transition-state theory on r2SCAN+rVV10 predicts that the reaction Si-Si + H2S → Si-SH + H-Si of one molecule with one Si-Si bond in hydrogenated amorphous silicon carbide (a-SiC:H, 42 at.% H, Si₄₀C₄₄H₆₀ cell) (Si–Si scission at a site chosen as representative, 2.31 Å bond, target Si bound to 1 H, 2 C and 1 Si, leaving-group Si to 2 C and 2 Si at 103°, 113° and 114° to the cleaved bond) (remark: not checked against measurements; the glass is a bond-switching model; other bonds change too; no tunnelling or back reaction) has a log₁₀ A (pre-exponential factor A in s⁻¹, with zero-point correction, 900 °C) of 13.2.
transition-state theory on r2SCAN+rVV10 predicts that the reaction Si-O + HBr → Si-Br + H-O of one molecule with one Si-O bond in amorphous Si₄₀O₇₀ cell representing SiOₓ at x = 1.75 (for a single 1.65 Å bond selected for its low transition-state energy, attacked Si coordinated by 3 O and 1 Si, leaving O by 2 Si, Si–O–Si angle 135°) (remark: not checked against measurements; the glass is a bond-switching model; rough, as the saddle's unstable mode wasn't resolved; no tunnelling or back reaction) has a log₁₀ A (pre-exponential factor A in s⁻¹, with zero-point correction, 900 °C) of 11.9.